At the MACE-MPA-0 (machine-learned potential) level, ordered Sr0.5Ca0.5Au2O4 (I-4) shows an isotropic shear modulus μ (Hill approximation) of 39.47 GPa, a Young's modulus (Voigt–Reuss–Hill average) of 103.0 GPa, a largest normal-mode wavenumber at the simulation cell's Brillouin-zone center of 566.9 cm⁻¹, a formation energy referenced to the I41/a phases of SrAu2O4 and CaAu2O4 of 2.366 meV/atom, a ν (Hill average) of 0.305 and a longitudinal sound velocity v_l (polycrystalline) of 4.004 km/s.
At the MACE-MPA-0 (machine-learned potential) level, 3R-NbS2 (remark: doubtful: it includes the strain energy of another functional's geometry) shows a formation energy per atom of -1.02 eV atom⁻¹. Experimentally, NbS2 (phase not stated) has a formation enthalpy of -356 kJ/mol (298.15 K).
At the EAM (force field) level, the (0001) surface of MoPb2 (P6422) (7.6 Å film) shows a surface energy γ of -0.08 J/m^2.
According to GGA-PBEsol, ordered In0.5Ga0.5 (Pm-3m) has a volume per atom of 22.0 Å³/atom.